Simulation summary

compound & space group & system & theory & remark & result \\
\hline
orthorhombic RuW$_3$Ni$_2$Cu$_2$Al$_8$ & #69 & - & optB86b-vdW & doubtful: it includes the strain energy of another functional's geometry & formation energy per atom -0.21 eV per atom \\
rhombohedral ScSiSe$_3$ & #148 & +4.5% equibiaxial strain in (0001) & rev-vdW-DF2 & - & cell volume per atom 25.7 A^3/atom \\
cubic Ba$_2$ScBiO$_6$ & #225 & - & DFT-HSE06 & - & computed smallest direct gap 3.655 eV \\
monoclinic Sr$_2$Si$_3$O$_8$ & #12 & - & DFT-HSE06 & - & computed smallest direct gap 5.894 eV; median energy of optical excitations 14.33 eV \\